Simulation summary

| Compound | Symmetry | Functional | Result |
|---|---|---|---|
| SmB2C2 | P4/mbm | r²SCAN | ħω_p 5.23 eV; root-mean-square Fermi velocity 7.79 ×10⁵ m/s; ρ0λ product 15.1 ×10⁻¹⁶ Ω m²; minimum plasma energy ħω_p 5.15 eV; largest principal value of ωp 5.27 eV; ρλ product along the best axis 14.6 ×10⁻¹⁶ Ω m² |
| Pd5AuSn4 | Immm | r²SCAN | ⟨V_Bader⟩(Pd) 18.4 Å^3; ⟨V_Bader⟩(Au) 24.4 Å^3; ⟨V_Bader⟩(Sn) 18.9 Å^3 |
| NaAcSe2 | R-3m | HSE | calculated lowest direct bandgap 3.55 eV; calculated fundamental gap including spin–orbit effects 2.97 eV; calculated direct band gap with SOC 3.40 eV |
| Mg3MnSe4 | P-43m | r2SCAN+rVV10 | modulus of rigidity (G) 16.4 GPa; Young's modulus 44.4 GPa; negative ratio of transverse to axial strain 0.36; crystal density 3.57 g/cm³; B 51.9 GPa; universal anisotropy index (5G_V/GR + KV/KR − 6) 1.2 |
| LuMoO4Cl | P-1 | r²SCAN | effective hole mass along the crystallographic c axis 0.66 m0; effective mass of holes normal to the (100) plane 30 m0 |
| Sc2Pd3Ag4 | C2/m | r²SCAN | average Bader charge of Sc 1.64 e; average Bader charge of Pd -0.68 e; average Bader charge of Ag -0.30 e |
| Gd4CoCl5 | C2/m | HSE | calculated lowest direct bandgap 0.59 eV |
| YZrPd4Al2 | P-6m2 | r²SCAN | average Bader charge of Y 1.77 e; average Bader charge of Zr 1.75 e; average Bader charge of Pd -1.64 e; average Bader charge of Al 1.52 e |